{"formula": "BaRhRuSn2", "sg": "P4/nmm", "xc": "DFT (r2SCAN)", "remark": "doubtful: the k-mesh, or the interpolation on it, may be too coarse", "density of states within about 0.2 eV of the Fermi level [states/eV per atom]": 0.684}
{"formula": "Ba2AuCuAs2", "sg": "P-6m2", "case": "at 2 GPa", "xc": "DFT (r2SCAN)", "change in volume [%]": -3.249}
{"formula": "Co5Ni4", "sg": "I4/mmm, no. 139", "xc": "DFT (r2SCAN)", "density of states within about 0.2 eV of the Fermi level [states/eV per atom]": 0.927, "spin polarisation near the Fermi level [%]": -71.06, "largest spin moment on one atom [μB]": 1.917}
{"formula": "Mn2B3", "sg": "Cmcm", "case": "no spin", "xc": "DFT (r2SCAN)", "remark": "doubtful: it includes the strain energy of another functional's geometry", "energy relative to the ferromagnetic start [meV per Mn atom]": 551.8}